Calculated properties

compound; symmetry; system; theory; result
(101)-oriented tetragonal MgZr3Co2 surface; P4/mmm, tetragonal; slab thickness = 11.8 Å; r²SCAN; "density of states within about 0.2 eV of the Fermi level 0.700 states/eV per atom; spin polarisation near the Fermi level 26.02 %; largest spin moment on one atom 1.289 μB"
FeCo4Ni; P3m1; (11-20) surface, 3.7 Å film; GGA-PBEsol; "density of states within about 0.2 eV of the Fermi level 1.346 states/eV per atom; largest spin moment on one atom 2.909 μB"
orthorhombic Sr2AgGa; Amm2, orthorhombic; -; r2SCAN+SOC; "density of states within about 0.2 eV of the Fermi level 0.774 states/eV per atom; mean Fermi velocity 4.167 10⁵ m/s"
(110)-oriented cubic NbRhCoGa surface; F-43m, cubic; slab thickness = 8.6 Å; r²SCAN; "density of states within about 0.2 eV of the Fermi level 0.469 states/eV per atom; spin polarisation near the Fermi level 7.36 %; largest spin moment on one atom 1.478 μB"
TaRh2; -; (001)-oriented film, roughly 12 angstroms thick; HSE; density of states within about 0.2 eV of the Fermi level 0.358 states/eV per atom
(11-20)-oriented trigonal ZrNb2WN4 surface; P3m1, trigonal; slab thickness = 4.5 Å; r²SCAN; density of states within about 0.2 eV of the Fermi level 0.591 states/eV per atom
(10-10)-oriented hexagonal ScRuIn surface; P-62m, hexagonal; slab thickness = 4.4 Å; GGA-PBEsol; density of states within about 0.2 eV of the Fermi level 0.681 states/eV per atom
(100)-oriented tetragonal BaCuSi surface; P4/nmm, tetragonal; slab thickness = 10.4 Å; r²SCAN; density of states within about 0.2 eV of the Fermi level 0.436 states/eV per atom
(010)-oriented orthorhombic Pt5In surface; Cmmm, orthorhombic; slab thickness = 17.9 Å; HSE; density of states within about 0.2 eV of the Fermi level 0.661 states/eV per atom
(10-11)-oriented rhombohedral Ru4Ir surface; R-3m, rhombohedral; slab thickness = 9.2 Å; GGA-PBEsol; density of states within about 0.2 eV of the Fermi level 1.280 states/eV per atom
tetragonal TiNi4; I4/m, tetragonal; -; r2SCAN+rVV10; density of states within about 0.2 eV of the Fermi level 1.231 states/eV per atom
(110)-oriented tetragonal Ti8Ta surface; I4/mmm, tetragonal; slab thickness = 12.2 Å; HSE; density of states within about 0.2 eV of the Fermi level 1.478 states/eV per atom
(010)-oriented monoclinic PdAu2Sn4 surface; C2/m, monoclinic; slab thickness = 6.3 Å; vdW-DF3-opt2; density of states within about 0.2 eV of the Fermi level 0.456 states/eV per atom
(110)-oriented orthorhombic Mo2RhNi surface; Pmmm, orthorhombic; slab thickness = 11.0 Å; r2SCAN+rVV10; density of states within about 0.2 eV of the Fermi level 0.980 states/eV per atom
Nb2Mo; I4/mmm; (001) surface, 14.6 Å film; GGA-PBEsol; density of states within about 0.2 eV of the Fermi level 1.021 states/eV per atom
(101)-oriented tetragonal Y4ScCu5 surface; P4/mmm, tetragonal; slab thickness = 13.3 Å; r²SCAN; density of states within about 0.2 eV of the Fermi level 0.665 states/eV per atom